formula & space group & system & theory & remark & EA [eV] \\
\hline
GeSiN2O & P21 & (100) surface, 9.6 Å film & HSE06@PBE & - & 3.33 \\
CsCrCl3 & C2/m & (100) surface, 6.2 Å film & DFT-PBEsol & not the ground state & 2.86 \\
rhombohedral AlBAs$_{2}$ & R3m & (11-20) facet, 9.2 Å film & DFT-PBE & - & 4.49 \\
orthorhombic ZnGeN$_{2}$ & Pna2$_{1}$ & (100) facet, 13.6 Å film & DFT-PBEsol & - & 4.42 \\
β-PbO & Pbcm & ultrathin sheet, 2 layers & DFT (LDA) & - & 2.74 \\
Bi$_{3}$Sb$_{3}$Se$_{4}$Te$_{5}$ & - & neutral Se-on-Te antisite defect (site 5 of 5) in a sheet, 30-atom cell & optB86b-vdW & doubtful & 4.67 \\
Mo3TlTe3 & P63/m & (0001) surface, 9.2 Å film & rSCAN & - & 4.44 \\
Te2Se & C2 & (100) surface, 14.4 Å film & DFT-PBEsol & - & 4.21 \\
trigonal SnGeSi & P3m1 & (11-20) facet, 4.2 Å film, hydrogen-capped & DFT-r2SCAN & - & 2.96 \\
trigonal YScAlN$_{3}$ & P3m1 & (11-20) facet, 8.0 Å film & DFT (LDA) & - & 2.84 \\
GaSb & - & (110) film, about 9 Å thick & HSE06@PBE & - & 3.85 \\
monoclinic La$_{2}$CdSnO$_{6}$ & P2$_{1}$/c & (001) facet, 12.0 Å film & DFT-PBE & - & 3.41 \\
In2GaAlAs4 & Cm & (010) surface, 6.2 Å film & HSE06@PBE & - & 4.50 \\
chalcopyrite CuAlS$_{2}$ & - & (110) facet, 7.6 Å film & DFT-PBE & - & 3.73 \\
orthorhombic CdP$_{2}$ & - & (010) facet, 8.2 Å film & HSE06@PBE & - & 3.96 \\
cotunnite-type BaCl$_{2}$ & - & (010) facet, 9.4 Å film & DFT-PBEsol & - & 1.65 \\